Task: estimate the PBEsol on r²SCAN geometries result for Ti-site Y in amorphous Ti42C17N41 (mean across local environments, one per site) (remark: not checked against measurements; a learned potential made the glass).
Answer: substitution energy (against bulk Y and bulk Ti) 1.27 eV

Q: What does rev-vdW-DF2 give for Si-terminated hexagonal MoSi2(10-11) with one Mo atom 4.6 Å below the surface replaced by Ru (remark: this method missed its lab check on pure metals)?
A: The substitution energy (Ru taken from solid Ru, Mo returned to solid Mo) is 0.20 eV.

Task: estimate the BEEF-vdW on rescaled rev-vdW-DF2 geometries result for one Si-for-Al substitution 5.3 Å deep in Al3Ta(110) with Al termination (remark: the same calculation in rev-vdW-DF2 missed its lab check on pure metals).
Answer: substitution energy (Si taken from solid Si, Al returned to solid Al) 0.28 eV

Q: What does RPBE on rescaled rev-vdW-DF2 geometries give for Sn in place of one Co atom in the top plane of the ferromagnetic Co(0001) surface (remark: the same calculation in rev-vdW-DF2 missed its lab check on pure metals)?
A: The substitution energy (Sn taken from solid α-Sn, Co returned to ferromagnetic solid Co) is -1.05 eV and the segregation energy (from the like site 4.0 Å deep, negative if this site is favored) is -1.91 eV.

Task: estimate the RPBE on rescaled rev-vdW-DF2 geometries result for one Mg atom in Ti(0001) (substitutional site, top surface layer) (remark: the same calculation in rev-vdW-DF2 missed its lab check on pure metals; magnetic, but relaxed without spin; run without spin, though it may be magnetic).
Answer: substitution energy (Mg taken from solid Mg, Ti returned to solid Ti) -0.38 eV

Task: estimate the RPBE on rescaled rev-vdW-DF2 geometries result for the C_Ir substitutional defect in the outermost plane of the stepped Ir(211) facet (carbon relaxes away from the ideal site) (remark: the same calculation in rev-vdW-DF2 missed its lab check on pure metals).
Answer: substitution energy (C taken from gaseous CH4 minus 2 H2, Ir returned to solid Ir) 2.01 eV and segregation energy (from the like site 4.6 Å deep, negative if this site is favored) -2.31 eV

Task: estimate the rev-vdW-DF2 result for the NiAl(110) slab with one Ir atom substituted at the Ni site 0.2 Å below its Al/Ni-terminated surface (remark: this method missed its lab check on pure metals).
Answer: substitution energy (Ir taken from solid Ir, Ni returned to ferromagnetic solid Ni) -0.53 eV and segregation energy (from the like site 4.2 Å deep, negative if this site is favored) -0.15 eV

Q: What does rev-vdW-DF2 give for Ni/Si-terminated NiSi(111) with one Ni atom 0.5 Å below the surface replaced by Hf (axes chosen so that b < a < c) (remark: this method missed its lab check on pure metals; metastable, as a structure with a displaced host atom lies lower)?
A: The substitution energy (Hf taken from solid Hf, Ni returned to ferromagnetic solid Ni) is 0.32 eV.

Q: What does RPBE on rescaled rev-vdW-DF2 geometries give for the Al_Rh substitutional defect in the outermost plane of the stepped Rh(211) facet (remark: the same calculation in rev-vdW-DF2 missed its lab check on pure metals)?
A: The substitution energy (Al taken from solid Al, Rh returned to solid Rh) is -2.06 eV and the segregation energy (from the like site 4.5 Å deep, negative if this site is favored) is -0.38 eV.

Q: What does BEEF-vdW on rescaled rev-vdW-DF2 geometries give for Ru substituting for one Al atom in the top layer of Al/Sc-terminated Al3Sc(111) (ruthenium relaxes away from the ideal site) (remark: the same calculation in rev-vdW-DF2 missed its lab check on pure metals)?
A: The substitution energy (Ru taken from solid Ru, Al returned to solid Al) is 0.20 eV and the segregation energy (from the like site 4.9 Å deep, negative if this site is favored) is 0.38 eV.

Task: estimate the rev-vdW-DF2 result for As in place of one Ti atom 0.2 Å below the TiN(100) surface (As relaxes off the site) (remark: this method missed its lab check on pure metals; run without spin, though it may be magnetic).
Answer: substitution energy (As taken from gaseous AsH3 minus 3/2 H2, Ti returned to solid Ti) 3.54 eV and segregation energy (from the like site 4.2 Å deep, negative if this site is favored) -2.45 eV

Q: What does r²SCAN+rVV10 on rescaled rev-vdW-DF2 geometries give for Si-terminated NiSi2(111) with one Si atom in the surface plane replaced by Mo (molybdenum relaxes away from the ideal site) (remark: the same calculation in rev-vdW-DF2 missed its lab check on pure metals)?
A: The substitution energy (Mo taken from solid Mo, Si returned to solid Si) is 0.73 eV and the segregation energy (from the like site 4.6 Å deep, negative if this site is favored) is -0.37 eV.

Q: What does BEEF-vdW on rescaled rev-vdW-DF2 geometries give for one antimony atom incorporated on the niobium sublattice of NbSi2 at 0.7 Å below the silicon-terminated (10-12) face (antimony relaxes away from the ideal site) (remark: the same calculation in rev-vdW-DF2 missed its lab check on pure metals)?
A: The substitution energy (Sb taken from gaseous SbH3 minus 3/2 H2, Nb returned to solid Nb) is 0.04 eV.

Q: What does r²SCAN+rVV10 on rescaled rev-vdW-DF2 geometries give for O in place of one Ti atom 4.2 Å below the Si-terminated C49-TiSi2(021) surface (axes a < c < b, O relaxes off the site) (remark: the same calculation in rev-vdW-DF2 missed its lab check on pure metals; the real surface would probably be partly covered by its own adatoms)?
A: The substitution energy (O taken from gaseous H2O minus H2, Ti returned to solid Ti) is 3.65 eV and the segregation energy (from the like site 4.5 Å deep, negative if this site is favored) is 0.05 eV.

Task: estimate the BEEF-vdW on rescaled rev-vdW-DF2 geometries result for one sulfur atom incorporated on the titanium sublattice of Al3Ti at 4.0 Å below the aluminum-terminated (110) face (sulfur relaxes away from the ideal site) (remark: the same calculation in rev-vdW-DF2 missed its lab check on pure metals).
Answer: substitution energy (S taken from gaseous H2S minus H2, Ti returned to solid Ti) 1.70 eV

Task: estimate the r²SCAN result for Mo-site Ru in amorphous Mo2C (mean across local environments, one per site) (remark: not checked against measurements; a learned potential made the glass).
Answer: substitution energy (against bulk Ru and bulk Mo) 0.25 eV

Q: What does r²SCAN+rVV10 on rescaled rev-vdW-DF2 geometries give for a single Si-for-Co substitution 3.8 Å deep in the Co/Si-terminated CoSi2(110) slab (remark: the same calculation in rev-vdW-DF2 missed its lab check on pure metals)?
A: The substitution energy (Si taken from solid Si, Co returned to ferromagnetic solid Co) is 1.86 eV.

Task: estimate the rev-vdW-DF2 result for S in place of one Pd atom 4.5 Å below the Pd(111) surface (remark: this method missed its lab check on pure metals).
Answer: substitution energy (S taken from gaseous H2S minus H2, Pd returned to solid Pd) -0.07 eV

Task: estimate the rev-vdW-DF2 result for the TiSi(210) slab with one O atom substituted at the Ti site 3.1 Å below its Si/Ti-terminated surface (axes b < c < a, O relaxes off the site) (remark: this method missed its lab check on pure metals).
Answer: substitution energy (O taken from gaseous H2O minus H2, Ti returned to solid Ti) 2.32 eV and segregation energy (from the like site 5.1 Å deep, negative if this site is favored) -0.83 eV

Q: What does BEEF-vdW on rescaled rev-vdW-DF2 geometries give for C in place of one Si atom in the top plane of the Ru/Si-terminated CsCl-type RuSi(110) surface (carbon relaxes away from the ideal site) (remark: the same calculation in rev-vdW-DF2 missed its lab check on pure metals)?
A: The substitution energy (C taken from gaseous CH4 minus 2 H2, Si returned to solid Si) is 4.18 eV and the segregation energy (from the like site 4.2 Å deep, negative if this site is favored) is 0.02 eV.

Task: estimate the rev-vdW-DF2 result for the Cu(110) slab with a single Sb-for-Cu substitution at 1.2 Å depth (antimony relaxes away from the ideal site) (remark: this method missed its lab check on pure metals).
Answer: substitution energy (Sb taken from gaseous SbH3 minus 3/2 H2, Cu returned to solid Cu) -1.80 eV and segregation energy (from the like site 3.7 Å deep, negative if this site is favored) -1.05 eV

Task: estimate the RPBE on rescaled rev-vdW-DF2 geometries result for the Ru(10-10) slab with a single W-for-Ru substitution at 3.0 Å depth (remark: the same calculation in rev-vdW-DF2 missed its lab check on pure metals).
Answer: substitution energy (W taken from solid W, Ru returned to solid Ru) -0.43 eV and segregation energy (from the like site 4.6 Å deep, negative if this site is favored) -0.19 eV

Task: estimate the BEEF-vdW on rescaled rev-vdW-DF2 geometries result for Al/Rh-terminated RhAl(110) with one Al atom 2.2 Å below the surface replaced by Ge (remark: the same calculation in rev-vdW-DF2 missed its lab check on pure metals).
Answer: substitution energy (Ge taken from solid Ge, Al returned to solid Al) 1.35 eV and segregation energy (from the like site 4.3 Å deep, negative if this site is favored) -0.26 eV

Task: estimate the rev-vdW-DF2 result for O in place of one Cu atom 1.0 Å below the Al-terminated θ-CuAl2(001) surface (O relaxes off the site) (remark: this method missed its lab check on pure metals).
Answer: substitution energy (O taken from gaseous H2O minus H2, Cu returned to solid Cu) -1.12 eV

Task: estimate the RPBE on r²SCAN geometries result for Zr-site Mo in amorphous Ni50Zr50 (mean across local environments, one per site) (remark: not checked against measurements; a learned potential made the glass; only 2 sites gave a value).
Answer: substitution energy (against bulk Mo and bulk Zr) 0.81 eV

Q: What does BEEF-vdW on rescaled rev-vdW-DF2 geometries give for substitutional Ti on one Si site 2.5 Å below the Si-terminated (112) surface of tetragonal WSi2 (remark: the same calculation in rev-vdW-DF2 missed its lab check on pure metals)?
A: The substitution energy (Ti taken from solid Ti, Si returned to solid Si) is 0.22 eV and the segregation energy (from the like site 4.4 Å deep, negative if this site is favored) is -0.41 eV.

Task: estimate the RPBE on rescaled rev-vdW-DF2 geometries result for one Ti atom in Ta(110) (substitutional site, top surface layer) (remark: the same calculation in rev-vdW-DF2 missed its lab check on pure metals).
Answer: substitution energy (Ti taken from solid Ti, Ta returned to solid Ta) -0.16 eV and segregation energy (from the like site 4.6 Å deep, negative if this site is favored) -0.32 eV

Task: estimate the RPBE on rescaled rev-vdW-DF2 geometries result for the CoSi(100) slab with one Ga atom substituted at the Si site 0.6 Å below its Co/Si-terminated surface (remark: the same calculation in rev-vdW-DF2 missed its lab check on pure metals; the clean slab may be magnetic).
Answer: substitution energy (Ga taken from gaseous GaH3 minus 3/2 H2, Si returned to solid Si) -0.65 eV

Task: estimate the r²SCAN result for Ru-site Rh in amorphous Ru72B28 (mean across local environments, one per site) (remark: not checked against measurements; a learned potential made the glass).
Answer: substitution energy (against bulk Rh and bulk Ru) -0.13 eV

Q: What does BEEF-vdW on rescaled rev-vdW-DF2 geometries give for In_Si in δ-Ni2Si(100) (Ni termination, depth 3.5 Å) (axes chosen so that b < a < c) (remark: the same calculation in rev-vdW-DF2 missed its lab check on pure metals; the clean slab may be magnetic)?
A: The substitution energy (In taken from gaseous InH3 minus 3/2 H2, Si returned to solid Si) is -0.04 eV.

Q: What does r²SCAN give for Ti-site Au in amorphous TiSi (mean across local environments, one per site) (remark: not checked against measurements; a learned potential made the glass)?
A: The substitution energy (against bulk Au and bulk Ti) is 1.44 eV.

Q: What does BEEF-vdW on rescaled rev-vdW-DF2 geometries give for Zn in place of one Al atom in the top plane of the Al/Co-terminated CoAl(110) surface (remark: the same calculation in rev-vdW-DF2 missed its lab check on pure metals)?
A: The substitution energy (Zn taken from solid Zn, Al returned to solid Al) is 0.89 eV and the segregation energy (from the like site 4.1 Å deep, negative if this site is favored) is -0.35 eV.